Computed values

- Ru(C2H5)Cp(CO)2 adsorbed on Ru(10-15): detailed balance with unit sticking on optB88-vdW//rev-vdW-DF2 (remark: the same calculation in rev-vdW-DF2 missed its lab check on binding energies) log10(k_d/s⁻¹) for desorption at 200 °C -16.5, log10(k_d/s⁻¹) for desorption at 300 °C -10.2, log10(k_d/s⁻¹) for desorption at 400 °C -5.8
- HCOOH/Ir(111): detailed balance with unit sticking on r2SCAN+rVV10//rev-vdW-DF2 (remark: the same calculation in rev-vdW-DF2 missed its lab check on binding energies) log10(k_d/s⁻¹) for desorption at 200 °C 6.8, log10(k_d/s⁻¹) for desorption at 300 °C 8.5, log10(k_d/s⁻¹) for desorption at 400 °C 9.6
- SiF2–NiSi(010) adsorption system (nickel/silicon surface termination, Miller indices in the b < a < c setting): detailed balance with unit sticking on r2SCAN+rVV10//rev-vdW-DF2 (remark: the same calculation in rev-vdW-DF2 missed its lab check on binding energies; some starts fell apart, so it may be short-lived) log10(k_d/s⁻¹) for desorption at 200 °C -11.0, log10(k_d/s⁻¹) for desorption at 300 °C -6.2, log10(k_d/s⁻¹) for desorption at 400 °C -2.8
- SiH2Cl2 adsorbed on the Si-terminated HfSi(210) surface (b < c < a): detailed balance with unit sticking on rev-vdW-DF2 (remark: this method missed its lab check on binding energies) log10(k_d/s⁻¹) for desorption at 200 °C -1.2, log10(k_d/s⁻¹) for desorption at 300 °C 1.9, log10(k_d/s⁻¹) for desorption at 400 °C 4.0
- SiH2I2 on Si-terminated tetragonal MoSi2(112): detailed balance with unit sticking on r2SCAN+rVV10//rev-vdW-DF2 (remark: the same calculation in rev-vdW-DF2 missed its lab check on binding energies) log10(k_d/s⁻¹) for desorption at 200 °C 10.5, log10(k_d/s⁻¹) for desorption at 300 °C 11.5, log10(k_d/s⁻¹) for desorption at 400 °C 12.2
- CO2 adsorbed on Co(0001): detailed balance with unit sticking on optB88-vdW//rev-vdW-DF2 (remark: the same calculation in rev-vdW-DF2 missed its lab check on binding energies) log10(k_d/s⁻¹) for desorption at 200 °C 11.9, log10(k_d/s⁻¹) for desorption at 300 °C 12.1, log10(k_d/s⁻¹) for desorption at 400 °C 12.3
- SiF2 on the Si/Ti-terminated (0001) surface of Ti5Si3: detailed balance with unit sticking on r2SCAN+rVV10//rev-vdW-DF2 (remark: the same calculation in rev-vdW-DF2 missed its lab check on binding energies; run without spin, with rev-vdW-DF2's change with spin added; the program warned about an electronic state) log10(k_d/s⁻¹) for desorption at 200 °C -14.2, log10(k_d/s⁻¹) for desorption at 300 °C -8.8, log10(k_d/s⁻¹) for desorption at 400 °C -4.9
- AlBr on the Al-terminated (110) surface of Al3Ti: detailed balance with unit sticking on r2SCAN+rVV10//rev-vdW-DF2 (remark: the same calculation in rev-vdW-DF2 missed its lab check on binding energies) log10(k_d/s⁻¹) for desorption at 200 °C -10.6, log10(k_d/s⁻¹) for desorption at 300 °C -6.0, log10(k_d/s⁻¹) for desorption at 400 °C -2.8
- Al(CH3)2Br/Mo(111): detailed balance with unit sticking on r2SCAN+rVV10//rev-vdW-DF2 (remark: the same calculation in rev-vdW-DF2 missed its lab check on binding energies) log10(k_d/s⁻¹) for desorption at 200 °C -22.1, log10(k_d/s⁻¹) for desorption at 300 °C -15.0, log10(k_d/s⁻¹) for desorption at 400 °C -10.1
- BBr3/W(110): detailed balance with unit sticking on r2SCAN+rVV10//rev-vdW-DF2 (remark: the same calculation in rev-vdW-DF2 missed its lab check on binding energies; some starts fell apart, so it may be short-lived) log10(k_d/s⁻¹) for desorption at 200 °C 7.1, log10(k_d/s⁻¹) for desorption at 300 °C 8.6, log10(k_d/s⁻¹) for desorption at 400 °C 9.7
- AlH2Cl on the Al/Sc-terminated (111) surface of Al3Sc: detailed balance with unit sticking on rev-vdW-DF2 (remark: this method missed its lab check on binding energies; some starts fell apart, so it may be short-lived) log10(k_d/s⁻¹) for desorption at 200 °C -0.8, log10(k_d/s⁻¹) for desorption at 300 °C 2.2, log10(k_d/s⁻¹) for desorption at 400 °C 4.3
- [Al(N(CH3)2)2(Me-amd)] adsorbed on a (110)-oriented IrAl substrate with a mixed Al/Ir terminating layer, Me-amd: N,N'-dimethylacetamidinate: detailed balance with unit sticking on rev-vdW-DF2 (remark: this method missed its lab check on binding energies) log10(k_d/s⁻¹) for desorption at 200 °C -5.6, log10(k_d/s⁻¹) for desorption at 300 °C -0.5, log10(k_d/s⁻¹) for desorption at 400 °C 3.0